First-principles data

α-cristobalite SiO2(101) slab bearing 4.9 single silanols (≡Si-OH) per square nanometer of surface, band of the bend of OH bonded to Hf and Si (one mode per cell) at the reacting site after the step Ge-O-H* + HfCl4 → Ge-O-HfCl3* + HCl (earlier: GeCl4 binds at O-H and loses Cl as HCl, then H2O replaces the grafted group's Cl with OH, releasing HCl (three times)), cell covering 1.6 square nanometres / r2SCAN+rVV10 (remark: not checked against measurements; the product may have lower forms) / infrared intensity (per cell, field normal to the surface): 110 km/mol